DFT results

## Rb2NaGaI4 (space group P2/m)
HSE03 results
volume: 43.2 Å³ per atom